Computed values

With PBE+D3(BJ), we obtain for a 2D sheet of monoclinic WSTe (#8) (1L) (remark: doubtful) an electron affinity of 3.22 eV.

Calculations on a 2D sheet of PbFI (biaxial strain ε∥ = +1.5%) with PW91 yield an electron affinity of 4.39 eV.

Calculations on the (010) surface of alpha-HGaO2 (Pnma) (7.4 Å film) with DFT (LDA) yield an electron affinity of 4.52 eV.

Calculations on the (11-20) surface of In3As2Sb (P3m1) (8.8 Å film) with DFT-PBEsol yield an electron affinity of 4.03 eV.